Computed values

Task: estimate the r²SCAN+rVV10 result for a surface Si atom (bonded to 3 Si, and to O of the adsorbate; 1.9 Å below the adsorbate-free surface's top heavy atom) beside reacted BuPO3H2 (bonded to the surface, from which Cl came loose) on Si(100)-(2×1), with one Cl on each dimer atom (coverage 0.42 per nm²) (remark: other products may be lower).
Answer: d_min(Si–Si) 2.36 Å, upper end of the Si–Si bond-length range 2.40 Å and d(Si–O_ads) 1.70 Å